When an O atom (bonded to C, and to Zr of the surface; accepting an H bond from O) of intact adsorbed CF3COOH on hydroxylated monoclinic ZrO2(-111), with 4.5 bridging OH per nm² (coverage 0.75 per nm²) is calculated with HSE06 ΔSCF on r2SCAN+rVV10 geometries (remark: not checked against measurements; at best metastable, as a reacted form is lower; a bond of the surface opens), the O 1s XPS chemical shift referenced to the O atom bonded to C in the free CF3COOH molecule is -3.43 eV. When an O atom (bonded to 2 Ga at 1.85 to 1.86 Å and 1 Zn at 2.14 Å; 3.2 Å from the defect's centre; 3.5 Å into the amorphous InGaZnO4 from the interface) at an O vacancy with added S (charge 0; 0.7 Å into the amorphous InGaZnO4 from the interface) in a stack of a-SiO2-coated a-InGaZnO4 is calculated with PBEsol ΔSCF on HSE06 geometries (remark: atoms' shifts narrowly missed their lab check; one small model of the interface), the O 1s core-level shift relative to the same atom in the defect-free structure is -0.08 eV, the initial-state part of the defect-induced O 1s BE shift (same atom, with vs. without the defect) is 0.00 eV and the final-state term of ΔEB(O 1s) relative to the same atom in the defect-free model is -0.08 eV. We ran HSE06 ΔSCF on r2SCAN geometries on an O atom (neighbours Zn at 1.93 Å (which has 4 O), Ga at 1.94 Å (4 O), Ga at 1.96 Å (5 O); 3.5 Å from the defect) at interstitial H (charge -1; as H on metal; nearest metals Ga at 1.5 Å, Zn at 2.1 Å, Ga at 2.7 Å, Zn at 2.9 Å and Ga at 3.1 Å) in amorphous oxide of Ga and Zn in the atomic ratio 1:1 (remark: not checked against measurements; a learned potential made the glass; usually not the lowest form at this charge; without the cell's charged background, about 0.2 eV higher per unit of positive charge) and found that its O 1s BE shift vs. mean O BE of the defect-free film is -0.71 eV. We ran r2SCAN ΔSCF on HSE06 geometries on an O atom (bonded to 2 Si at 1.60 to 1.67 Å with an angle of 119°; 4.6 Å from the defect's centre; 1.8 Å into the amorphous SiO2 from the interface) at an O vacancy with 2 La in place of Hf and Zr beside it (charge 0; 0.8 Å into the orthorhombic Hf0.5Zr0.5O2 from the interface) in a stack of amorphous SiO2 with an orthorhombic Hf0.5Zr0.5O2(100) overlayer (remark: atoms' shifts narrowly missed their lab check; one small model of the interface; the alloy is an ordered stand-in; includes a wider rearrangement of the stack; atoms move off their sites) and found that its O 1s core-level shift relative to the same atom in the defect-free structure is 2.36 eV. We ran PBEsol ΔSCF on HSE06 geometries on an O atom (bonded to 1 Si at 1.63 Å and 1 Hf at 1.98 Å with an angle of 148°; 3.2 Å from the defect's centre; 0.9 Å into the amorphous HfO2 from the interface) at a Si dangling bond (backed by three Si) (charge -1; 0.3 Å into the Si from the interface) in a stack of (001)Si/HfO2 structure (remark: atoms' shifts narrowly missed their lab check; one small model of the interface) and found that its O 1s core-level shift relative to the same atom in the defect-free structure is -0.29 eV, its initial-state part of the defect-induced O 1s BE shift (same atom, with vs. without the defect) is -0.23 eV and its final-state term of ΔEB(O 1s) relative to the same atom in the defect-free model is -0.06 eV. When an O atom (neighbours Zn at 1.82 Å (which has 3 O), Zn at 1.98 Å (4 O), Zn at 2.03 Å (4 O), Zn at 2.03 Å (4 O); 3.03 Å from the defect) at an O vacancy (charge +2; the missing O was bonded to 5 Zn; nearest metals Zn at 2.3 Å, Zn at 2.3 Å, Zn at 2.4 Å, Zn at 2.6 Å and Zn at 2.7 Å) in amorphous oxide of Ga and Zn in the atomic ratio 1:5 is calculated with r2SCAN ΔSCF (remark: not checked against measurements; a learned potential made the glass; includes a lasting rearrangement of the glass; without the cell's charged background, about 0.2 eV higher per unit of positive charge), the O 1s BE shift vs. mean O BE of the defect-free film is 0.73 eV. We ran HSE06 ΔSCF on r2SCAN+rVV10 geometries on an O atom (in GaHO; bonded to H and Ga, and to Hf of the surface) of the adsorbed product of the step O-H* + O-Ga(OH)2* → (O)2Ga(OH)* + H2O (earlier: GaMe3 binds at O-H and loses Me as CH4, then H2O replaces the grafted group's Me with OH, releasing CH4 (twice)) on surface-hydroxylated m-HfO2(-111) (2.3 OH_t and 2.3 OH_br per nm²) (coverage = 0.76/nm2) (remark: not checked against measurements; the product may have lower forms) and found that its O 1s CLS relative to O coordinated to 2 H in an isolated H2O molecule is -2.52 eV. We ran PBEsol ΔSCF on HSE06 geometries on an O atom (bonded to 3 Hf at 2.09 to 2.11 Å; 2.2 Å into the amorphous HfO2 from the interface) in a stack of a-HfO2-coated a-InGaZnO4 (remark: atoms' shifts narrowly missed their lab check; one small model of the interface) and found that its O 1s core-level shift with respect to the mean binding energy in the a-HfO2 interior is -0.15 eV, its ΔEB(O 1s, initial state) relative to the amorphous HfO2 interior mean is -0.08 eV and its ΔBE(O 1s) from final-state screening (vs. a-HfO2 interior average) is -0.07 eV. We ran HSE06 ΔSCF on r2SCAN+rVV10 geometries on an O atom (bonded to C, and to Ga of the surface; accepting an H bond from O) of intact adsorbed hexafluoroacetylacetone (enol) on clean In0.5Ga0.5As(110) surface (coverage = 0.69/nm2) (remark: not checked against measurements; the alloy is an ordered stand-in) and found that its core-level O 1s binding-energy shift relative to O bonded to C in gaseous Hhfac is -2.73 eV. When an O atom (neighbours Ga at 1.86 Å (which has 5 O), In at 2.19 Å (6 O), In at 2.23 Å (4 O), In at 2.24 Å (6 O); 3.26 Å from the defect) at an O vacancy holding one H (charge -1; as H on metal; the missing O was bonded to 4 In; nearest metals In at 2.0 Å, In at 2.3 Å, In at 2.3 Å, In at 2.3 Å and In at 3.6 Å) in amorphous oxide of In and Ga in the atomic ratio 3:1 is calculated with HSE06 ΔSCF on r2SCAN geometries (remark: not checked against measurements; a learned potential made the glass; it may ionize in a larger cell; metals trap two of the electrons, and in HSE06 such forms are almost never as stable as charge +1; without the cell's charged background, about 0.2 eV higher per unit of positive charge), the O 1s BE shift vs. mean O BE of the defect-free film is -0.66 eV. We ran r2SCAN ΔSCF on HSE06 geometries on an O atom (bonded to 1 Si at 1.61 Å and 1 Hf at 2.00 Å with an angle of 130°; 4.9 Å from the defect's centre; 0.8 Å into the amorphous SiO2 from the interface) at an O vacancy with added 2 H (charge +2; 0.1 Å into the monoclinic HfO2 from the interface) in a stack of amorphous SiO2 with a monoclinic HfO2(001) overlayer (remark: atoms' shifts narrowly missed their lab check; one small model of the interface) and found that its O 1s core-level shift relative to the same atom in the defect-free structure is 0.48 eV. We ran HSE06 ΔSCF on r2SCAN geometries on an O atom (neighbours Zn at 1.90 Å (which has 4 O), In at 2.18 Å (5 O), In at 2.22 Å (6 O), In at 2.40 Å (6 O)) in amorphous In-Zn oxide (In:Zn = 2:1) (defect-free, quenched sample 7) (remark: not checked against measurements; a learned potential made the glass) and found that its O 1s BE shift vs. mean O BE of the defect-free film is 0.43 eV.